First-principles data

Crystal; Space group; Method; Electrons per atom (filled shells, Mn 3d); Band centre from the valence band top (filled shells, Mn 3d) [eV]; Electrons per atom (filled shells, O 2p); Band centre from the valence band top (filled shells, O 2p) [eV]
MgMn6O12; Cc, monoclinic; r2SCAN+U; 4.8; -3.94; 5.0; -3.34